DFT results

HSE06 hybrid DFT gives Au1 Cu1 Zr4 (Cmmm, orthorhombic) a V/N of 20.4 Å³ per atom.
CAM-B3LYP gives Hg3 S1 Se2 (C2/c, monoclinic) (remark: doubtful: it relaxed to a cell whose proportions differ from the given one's by over 8%) a theoretical band gap Eg of 5.18 eV.
r2SCAN meta-GGA predicts that Al1 As1 Bi3 Ga3 (Pmm2, orthorhombic) has a V/N of 29.5 Å³ per atom.
HSE06 hybrid DFT predicts that Ag3 F2 H1 (P-3m1, trigonal) (lattice parameters set to Na3HF2 values) (remark: doubtful) has a theoretical band gap Eg of 0.26 eV.
optB88-vdW predicts that La1 Se2 Tl1 (P6_3/mmc, hexagonal) has an effective mass of electrons of 0.72 m_e.
DD-RSH-CAM gives Ba2 O3 Sr1 (Cmcm, orthorhombic) (4.5 GPa) a theoretical direct gap Eg,dir of 5.352 eV.
r2SCAN meta-GGA gives Mg2 Mn2 Ti1 (I4/mmm, tetragonal) (remark: doubtful; without LO-TO splitting) a highest phonon wavenumber at q = 0 (without LO–TO splitting) of 270 cm⁻¹.
TM predicts that ZrGe (Pnma) (remark: doubtful: it includes the strain energy of another functional's geometry) has an E_form of -0.97 eV per atom.
B3LYP gives Ba6Se3TeS2 (C2/m) a theoretical band gap Eg of 3.15 eV.
HSE06 hybrid DFT gives ordered SrZr0.5Ti0.5O3 (Pm, monoclinic) a theoretical direct gap Eg,dir of 5.520 eV.
DFT (PBEsol) gives ordered H2Mg0.5Cd0.5O2 (P1, triclinic) (remark: doubtful) a harmonic mean of the directional hole effective masses of 1.171 m_e.
PET-MAD-S 1.6 (machine-learned potential) gives Ga1 N1 Sc1 Y2 (P4/mmm, tetragonal) a lowest optical phonon frequency at Γ (imaginary shown as negative) of 104.6 cm⁻¹.
r2SCAN meta-GGA gives O4 Pt1 Sn1 (P2/m, monoclinic) (remark: without LO-TO splitting) a highest phonon wavenumber at q = 0 (without LO–TO splitting) of 786 cm⁻¹.
DFT (PBEsol) predicts that C1 N4 Nb2 Ta3 (P-6m2, hexagonal) has a density of states N(E) averaged over approximately EF ± 0.2 eV of 0.300 states/eV per atom, a Voigt–Reuss–Hill shear modulus of 225.9 GPa, an aggregate Young's modulus Y (VRH) of 554.7 GPa, an elastic modulus C11 of 622.6 GPa, an elastic modulus C12 of 206.1 GPa and an elastic modulus C13 of 144.9 GPa.
PBE0 gives Ba2FeTaO6 (Fm-3m) (remark: not the ground state) a theoretical band gap Eg of 3.58 eV.
SevenNet-0 (machine-learned potential) predicts that Co1 Ni1 Pt2 Si2 (R3m, rhombohedral) (-0.75% biaxial strain parallel to (0001)) (remark: doubtful: it relaxed to a cell whose proportions differ from the given one's by over 8%; without LO-TO splitting) has a highest phonon wavenumber at q = 0 (without LO–TO splitting) of 357 cm⁻¹.
r2SCAN meta-GGA predicts that BaCoO2 (Cmcm) has a lowest optical phonon frequency at Γ (imaginary shown as negative) of 72.74 cm⁻¹.
r2SCAN meta-GGA predicts that Li2SrGeSe2S2 (Fmm2) (remark: without LO-TO splitting) has a highest phonon wavenumber at q = 0 (without LO–TO splitting) of 392 cm⁻¹.
PBEsol+DMFT predicts that V3S3SeTe2 (Cm) (on the lattice of Mo3S3SeTe2) has a largest long-lived d-shell local moment in the paramagnetic state of 0.568 Bohr magnetons, an instantaneous d-shell moment (maximum over sites) of 1.892 Bohr magnetons and a ratio of the quasiparticle effective mass to the band mass of 1.542.
PET-OMAD-S (machine-learned potential) gives Cu2 S4 Sn1 Zn1 (P-42m, tetragonal) (-1.2% biaxial strain parallel to (001)) an E(ε) − E(0) of 1.377 meV atom⁻¹ and an average in-plane normal stress (+ tensile, − compressive) of -0.956 GPa.
r2SCAN meta-GGA predicts that half-Heusler HfRhSb (F-43m, cubic) has a lowest optical phonon frequency at Γ (imaginary shown as negative) of 160.7 cm⁻¹, a mean clamped-ion dielectric constant of 14.60, a directionally averaged long-wavelength refractive index of 3.821 and a refractive index difference ne − no of 0.000.
r2SCAN meta-GGA predicts that As4 Ge1 Mg2 Pb1 (I-4, tetragonal) has a lowest optical phonon frequency at Γ (imaginary shown as negative) of 60.02 cm⁻¹.
r2SCAN meta-GGA predicts that ordered W0.5Mo2.5Nb (I4/mmm, tetragonal) has a V/N of 16.2 Å³ per atom.
r2SCAN meta-GGA predicts that Au2 Ga1 Zr3 (P4/mmm, tetragonal) has a ρ0λ along c of 34.07 10⁻¹⁶ Ω m².